[r²SCAN-D4//PBE0-D3(BJ)] gas-phase reaction InMe2(dmp) + HF → InMe2F + NMe2Pr, dmp: 3-dimethylaminopropyl (remark: not checked against measurements; the barrier from the reactants' complex may be much higher): single-step enthalpy barrier at 298 K from separated reactants = 0.8 kJ mol⁻¹
[r²SCAN-D4//PBE0-D3(BJ)] gas-phase reaction Si(nBu)F3 → SiHF3 + C4H8, C4H8: 1-butene (remark: not checked against measurements): HTS − H_reactants at 298 K, single step = 308.1 kJ mol⁻¹
[ωB97M-V//PBE0-D3(BJ)] gas-phase reaction Hf(MeCp)2Me(OMe) + NH3 → Hf(MeCp)2(NH2)(OMe) + CH4 (remark: not checked against measurements; the barrier from the reactants' complex may be much higher): single-step enthalpy barrier at 298 K from separated reactants = 99.9 kJ mol⁻¹, one-step Gibbs free energy barrier at 298 K and 1 bar relative to the separated reactants = 150 kJ mol⁻¹, one-step Gibbs free energy barrier at 500 K and 1 bar relative to the separated reactants = 183 kJ mol⁻¹, one-step Gibbs free energy barrier at 700 K and 1 bar relative to the separated reactants = 214 kJ mol⁻¹
[PBE0-D3(BJ)//ωB97X-D3(BJ)] gas-phase reaction HfCpCl3 + Si(OH)(CH3)(OSiH3)2 → Hf(OSi(CH3)(OSiH3)2)Cl3 + CpH, second reactant: a molecular model of a silanol beside a methyl; surface modeled: a low-k organosilicate (remark: not checked against measurements; another of the model's groups binds in the highest saddle, which may lie too low): enthalpy of activation at 298 K (singlet pathway, from separated reactants) = 42.2 kJ mol⁻¹